Computed values

Crystal & Case & Method & Remark & Result \\
\hline
zinc-blende SiGe & vacancy on the Si sublattice (V$_{Si}$), an ordered alloy, charge -2, spin 1, about C3v symmetry, nucleus: Si with 4 Ge at 2.40 to 2.44 Å, 4.45 Å from the atom with the most spin, mean of 3 alike & PBEsol on HSE06 geometries & the ground state is unsure & net spin on the atom (in its Voronoi cell) 0.016 electrons \\
Pca2₁ ZrO$_{2}$ with 6.25% Pb on cation sites, compensated by vacancies on 3.12% of O sites & stress-free, one quasi-random Zr30Pb2O62 cell & HSE06 on r2SCAN+rVV10 geometries & not checked against measurements & calculated band gap (counting any defect levels) 3.93 eV \\
surface-bound NH$_{3}$ on PtSi (011) in the b < a < c axis setting, Si-terminated & - & detailed balance with unit sticking on rev-vdW-DF2 & this method missed its lab check on binding energies & log10 of the desorption rate constant in s⁻¹ (200 °C) 4.2; log10 of the desorption rate constant in s⁻¹ (300 °C) 6.2; log10 of the desorption rate constant in s⁻¹ (400 °C) 7.5 \\
gas-phase reaction Mo(O)HF2 → MoOF + HF & - & transition-state theory on r2SCAN-D4//ωB97M-V & not checked against measurements; the saddle lies below the separated products; the products need a change of spin & log10 of the high-pressure rate constant in s⁻¹ (200 °C) -12.3; log10 of the high-pressure rate constant in s⁻¹ (300 °C) -7.8; log10 of the high-pressure rate constant in s⁻¹ (400 °C) -4.6 \\
clean wurtzite ZnO(10$\bar{1}$0) & C atom (in C3H8N; bonded to 2 H, N and C) of the adsorbed product of the step Hf(NEtMe)4 → Hf(NEtMe)3* + NEtMe*, coverage 0.75 per nm² & PBEsol ΔSCF on r2SCAN+rVV10 geometries & its lab check passed, but had no case like this; the product may have lower forms & core-level C 1s binding energy (from the vacuum level of the adsorbate-free surface, calibrated to one measured line) 290.17 eV \\
reaction 1/2 [NiCl2]2(g) + 5/4 Si2H6(g) → NiSi2(s) + 1/2 SiCl4(g) + 15/4 H2(g) & - & rev-vdW-DF2 & this method missed its lab check, putting depositions too far uphill & electronic reaction energy -4.04 eV; reaction free energy with each gas at 1 bar (200 °C) -5.06 eV; reaction free energy with each gas at 1 bar (300 °C) -5.25 eV; reaction free energy with each gas at 1 bar (400 °C) -5.44 eV \\
pristine surface of amorphous InGaZnO$_{4}$ & C atom (bonded to 3 H and Zn) of intact adsorbed ZnMe2, coverage 0.86 per nm² & r2SCAN on r2SCAN+rVV10 geometries & one small patch, and a learned potential made the glass; at best metastable, as a reacted form is lower & Bader charge of C (ground state) -0.38 e; Bader charge of C (with the core hole, counting its charge) -1.19 e; adsorbate's gain of Bader electrons with the core hole (which overstates the charge transfer) 0.14 \\
the gas-phase dissociation ReI4 → ReI3 + I & - & r2SCAN-D4//ωB97X-D3(BJ) & not checked against measurements & bond dissociation energy at 0 K 2.34 eV \\
amorphous SiO2 with 4.1 OH per nm² & isopropoxodimethylaluminium adsorbed on a full inhibitor layer of acetic acid (bound by AcOH + OH* → C2H3O2* + H2O; 3.4 per nm²), less one molecule per cell,, 1.45 nm² cell & r2SCAN+rVV10 & one patch of a glass that a learned potential made; the slab has a lower form & shortest distance from the molecule's Al to an inhibitor's O 1.93 Å; height of the precursor's Al above the undisturbed layer's top heavy atom 0.4 Å; net Bader charge of the adsorbed molecule 0.03 e \\
clean Si(001)-2x1, one subsurface P just under the site & reaction SiH3CH3(g) → SiH2CH3* + H* (dissociative adsorption) at the two atoms of one dimer (bare Si and bare Si), 2.36 nm² cell & HSE06-D3(BJ)//r2SCAN+rVV10 & r2SCAN+rVV10 missed its lab check on barriers; its electronic state is in doubt & activation barrier (from the adsorbed state) 0.25 eV; transition-state energy (relative to the separated reactants) -0.43 eV; reverse barrier 2.09 eV; overall barrier (largest rise from any state to a later one) 0.25 eV \\
pristine Mo(110) & reaction C3H9Si* + H2 → C3H10Si + H* at a full inhibitor layer of chlorotrimethylsilane (bound by SiMe3Cl → SiC3H9* + Cl*; 2.0 per nm²), 1.54 nm² cell, gas at 10 Pa & transition-state theory on optB88-vdW//r2SCAN+rVV10 & r2SCAN+rVV10 missed its lab check on layers' densities and losses; a barrierless path may exist; the adsorbed product is no minimum; the products lie above the transition state; the saddle covers only an earlier part of the step & log10 of the net rate per site in s⁻¹, ignoring competing reactions (150 °C) -1.8; log10 of the net rate per site in s⁻¹, ignoring competing reactions (250 °C) 1.3; log10 of the net rate per site in s⁻¹, ignoring competing reactions (350 °C) 1.7; log10 of the net rate per site in s⁻¹, ignoring competing reactions (450 °C) 1.9 \\
gaseous Cu(acac)2 & 10 Pa in 100 Pa of N2, acac: acetylacetonate & unimolecular rate theory on ωB97M(2)//PBE0-D3(BJ) & the same calculation in ωB97M-V missed its lab check on main-group rates & log10 of an upper bound on the total one-step unimolecular decomposition rate in s⁻¹ (100 °C) -16.2; log10 of an upper bound on the total one-step unimolecular decomposition rate in s⁻¹ (200 °C) -9.2; log10 of an upper bound on the total one-step unimolecular decomposition rate in s⁻¹ (300 °C) -4.1; log10 of an upper bound on the total one-step unimolecular decomposition rate in s⁻¹ (400 °C) -0.4; temperature at which an upper bound on the total one-step unimolecular decomposition rate reaches 0.01 s⁻¹ 355 °C \\
(benzene)(1,3-cyclohexadiene)ruthenium adsorbed on amorphous Si2N2O with 1.7 NH2, 3.4 OH and 3.4 NH per nm² & coverage 0.85 per nm², intact & HSE06-D3//r2SCAN+rVV10 & not checked against measurements; one small patch, and a learned potential made the glass; the surface is metastable, as it has a lower form & adsorption energy (negative if bound) -1.00 eV \\
reaction RhO(MeCp)* → RhO* + (MeCp)* on Rh(211) & - & r2SCAN+rVV10//rev-vdW-DF2 & this method puts whole depositions too far uphill; the slab's lower magnetic state isn't used & reaction energy (each species adsorbed separately) -0.52 eV \\
a free-standing (100) film of 6 cation layers cut from non-polar orthorhombic (Pbcn) ZrO2 & indexed on a 5.0 × 5.6 × 5.2 Å cell, at +3% biaxial strain, bare & r2SCAN+rVV10 & not checked against measurements; the Pbcn crystal isn't quite a minimum & mean cation Bader charge in cation layer 1 (counted from the surface, mean of both faces) 2.57 e; mean cation Bader charge in cation layer 2 (counted from the surface, mean of both faces) 2.69 e; mean cation Bader charge in cation layer 3 (counted from the surface, mean of both faces) 2.69 e \\
In$_{2}$O$_{3}$ with an amorphous structure & O atom (bonded to 3 In; 2.28 Å from the defect) at an O vacancy holding two H (charge +2; as one H on metal and a hydroxyl; the missing O was bonded to 4 In; nearest metals In at 1.9 Å, In at 2.2 Å, In at 2.3 Å, In at 2.5 Å and In at 3.7 Å) & HSE06 on r2SCAN geometries & such values missed their lab check; a learned potential made the glass & quadrupole coupling C_Q of ¹⁷O 3.48 MHz \\
Al$_{3}$Sc(111)/N/Al$_{3}$Sc(111) contact (L1_2 leads, 11.5 N atoms/nm²) & listed from the bottom up, close-packed rows parallel, the two leads aligned & r²SCAN & an idealized interface & shortest N-Al distance 1.87 Å; shortest N-Sc distance 2.20 Å \\
amorphous In-Ga-Zn oxide (In:Ga:Zn = 3:1:1) & O atom (bonded to 2 In, 1 Ga and 1 Zn at 1.87 to 2.37 Å), defect-free, quenched sample 3 & r²SCAN & such values missed their lab check; a learned potential made the glass & quadrupole coupling C_Q of ¹⁷O 3.93 MHz; field-gradient asymmetry η 0.23 \\
amorphous MoO3 with 4.1 OH per nm² (a model of molybdenum's native oxide) & tetrakis(dimethylamido)hafnium adsorbed on a full inhibitor layer of acetic acid (bound by AcOH + OH* → C2H3O2* + H2O; 4.1 per nm²), less one molecule per cell,, 1.46 nm² cell, gas at 10 Pa & transition-state theory on r2SCAN+rVV10 & not checked against measurements; a structure isn't fully relaxed; its electronic state is in doubt; one patch of a glass that a learned potential made; the reference layer relaxed to a lower form; with estimated vibrations & log10 of the equilibrium fractional coverage by the intact molecule, ignoring reactions (250 °C) -0.2 \\
hcp-Ru(0001) with post-deposition-annealed O, 4.0 atoms/nm² placed at random & mean of 2 samples, 101 Å² surface cell & r²SCAN & the samples are probably one ordered structure & mean Ru-O bond length between added atoms and the substrate 1.99 Å \\
an N vacancy near the interface of Si3N4 on the polar faces of GaN & 3.4 Å into the amorphous Si3N4 from interface 1, the Ga face, (0001), of GaN against Si3N4, at a site bonded to 3 Si & HISS & one site in one model; the same calculation in HSE06 missed its lab check & transition level above valence band of GaN (+1/0) 3.22 eV; transition level above valence band of GaN (0/-1) 3.67 eV \\
the Σ43 (335)[1-10] symmetric tilt grain boundary in diamond-cubic Ge & - & r²SCAN & from thin grains and few k-points, so it can be tenths of an eV off; may depend on the cell's size & highest occupied level relative to the bulk valence band maximum -0.22 eV; lowest empty level relative to the bulk conduction band minimum -0.11 eV \\
m-HfO$_{2}$ (100) slab in vacuum (P21/c, 6 cation layers) & with 2 NH3 taken up on each face per 27 Å² cell & one-shot HSE06 on r2SCAN+rVV10 orbitals and geometries & not checked against measurements & surface energy (mean of both faces, relative to the crystal and free NH3 at 0 K) 0.63 J/m2; energy relative to the bulk monoclinic (P21/c) phase and free NH3 at 0 K 178.3 meV per cation; energy change from the bare film (per NH3 taken up, negative if favorable) -1.015 eV \\
reaction Rh(OAc)$_{2}$(g) + e⁻ → Rh(OAc)⁻(g) + OAc(g) & - & B2GP-PLYP-D3(BJ)//ωB97X-D3(BJ) & not checked against measurements; a ground state's spin is unsure & thermochemical threshold energy at 0 K 2.99 eV \\